Computed values

* (110)-oriented Mg8MoCd7Sn16As32 surface (P-4): r2SCAN+rVV10 surface energy per unit area 0.71 J/m2
* Sr3Cr2Ge3O12 garnet: a learned potential, on slabs that it relaxed and DFT didn't average surface energy of the equilibrium crystal shape from slabs relaxed with a machine-learned potential rather than DFT 1.56 J/m2, relative area of the predominant {hkl} family on the equilibrium crystal shape (ECS), from MLIP-optimized slabs without DFT reoptimization 62 %, flatness of the equilibrium crystal shape from slabs relaxed with a machine-learning potential rather than DFT 1, Wulff shape elongation (MLIP-relaxed slabs, no DFT relaxation) 1, Wulff shape sphericity (MLIP-relaxed slabs, no DFT relaxation) 0.95
* Mg6Hg2Ti4O7 (P-3m1): DFT-r2SCAN formation enthalpy -2.17 eV/atom
* (100)-oriented Sr3La2Te2O12 surface (P21/c): DFT-r2SCAN IP 4.55 eV
* MgZn5O6 (C2/m): the study of doping limits (r2SCAN, against HSE06's band edges) n-type pinning energy below the CBM -0.13 eV, p-type pinning level E_pin − E_VBM 0.59 eV
* CaMg3Se4 (P4/mmm): r2SCAN+rVV10 modulus of rigidity 43 GPa, Young's modulus E 105 GPa
* K4Ti3Cl10 (P21/c): r2SCAN+U density 2.33 g cm⁻³, energy relative to the most stable decomposition products 12 meV atom⁻¹
* (0001)-oriented 2H-VTe2 surface: r2SCAN+rVV10 surface energy per unit area 0.18 J/m2
* CaMg5Ni2O8 (I4/mmm): r2SCAN+U+rVV10, without spin-orbit coupling, over all directions conduction-band effective mass 1.58 m₀
* RbSbS3 (P21): r2SCAN+rVV10 density 3.44 g cm⁻³, energy relative to the most stable decomposition products 40 meV atom⁻¹, cohesion energy 3.23 eV/atom
* GeMo2O5 (C2/c): r2SCAN+U maximum magnetic moment on an individual atom 1.57 μ_B, saturation magnetization 0.00 T, energy gain of the FM state over the most stable alternative spin configuration -248 meV per magnetic atom
* Ca4MgO5 (R-3m): DFT-r2SCAN volume 12.8 Å³ per atom